Computed values

r2SCAN meta-GGA run on tetragonal RhLi2H4 (I4/mmm) finished: unscreened Drude plasma energy = 4.83 eV, lowest bare plasma energy over all polarisations = 0.34 eV, lowest plasmon energy = 3.68 eV, interband absorption onset energy = 1.44 eV, width Δ(ħω) of the transparency band above the plasmon = 1.08 eV, total solar absorptance of an opaque surface = 48 %
r2SCAN meta-GGA run on CoCuP (P4/nmm) finished: unscreened Drude plasma energy = 4.38 eV, lowest bare plasma energy over all polarisations = 3.56 eV, lowest plasmon energy = 19.89 eV, plasmonic quality factor −ε_1/ε_2 at 633 nm = 0.20, total solar absorptance of an opaque surface = 47 %, luminous transmittance of a 10 nm thick film = 34 %